Simulation summary

- Ta3WRu2 [Imma]: r²SCAN Ta 5d partial density of states at the Fermi level per eV per Ta atom 0.53, W 5d partial density of states at the Fermi level per eV per W atom 0.20, Ru 4d partial density of states at the Fermi level per eV per Ru atom 0.62
- NaTi2(P2O7)2 [P1]: r2SCAN+U valence-band effective DOS at 300 K 6.4e+20 per cm³, energy offset ΔE to the next same-spin valence band 2.57 eV, energy distance to the opposite-spin VBM 2.61 eV
- Sc-Rh-Pd compound Sc2RhPd [P4/mmm]: r²SCAN absorption cross section per unit volume of a small sphere in water from 400 to 700 nm 26 μm²/μm³, absorption cross section per unit volume of a small sphere in water from 700 to 1350 nm 7.1 μm²/μm³
- Sr-Mg compound Sr3Mg11 [Immm]: r²SCAN reflectivity (450 nm) 75 %, reflectivity (550 nm) 75 %, reflectivity (633 nm) 75 %, reflectivity (650 nm) 76 %
- BaSbO2Cl [Cmcm]: r²SCAN zz component of the Cl electric-field-gradient tensor in its principal axis system 0.51 ×10²¹ V/m², Cl-site field-gradient asymmetry parameter 0.40, magnitude of CQ(Cl) 0.998 MHz, highest NQR transition frequency for Cl 0.512 MHz
- Ti5NbC5 (titanium niobium carbide) [C2/m]: r²SCAN shear modulus of elasticity 167 GPa, Young's modulus 406 GPa, Poisson ratio 0.21, density 5.25 g/cm³, modulus of hydrostatic compression 235 GPa, A^U 0.05
- SrSnSe3 (strontium tin selenide) [Pnma]: r2SCAN + SOC Eg (r2SCAN+SOC) 0.38 eV
- MnRhPdAl [I-4m2]: r²SCAN L* 80, a* value 0.00, CIELAB b* (+ yellow, − blue) 2, CIELAB chroma C* 2
- CsNaTiS3 (cesium sodium titanium sulfide) [C2/c]: r2SCAN+rVV10 E_hull 4 meV per atom, cohesive energy per atom 4.26 eV atom⁻¹, density 3.18 g/cm³
- MgAuAl4Ge2 [R-3m]: r²SCAN DOS at the Fermi level (SOC included) 0.14 per eV per atom
- Mg-Bi compound Mg7Bi [P-6m2]: r²SCAN ΔEf -0.03 eV atom⁻¹
- ordered In0.25Ga0.75Se [P63mc]: r2SCAN+rVV10 In 5s electron count per atom (filled states) 1.1, indium 5s band centre (filled states only, valence band top at zero) -5.84 eV, In 5p electron count per atom (filled states) 1.7, Ga 4s electron count per atom (filled states) 1.1, gallium 4s band centre (filled states only, valence band top at zero) -6.79 eV, Ga 4p electron count per atom (filled states) 1.8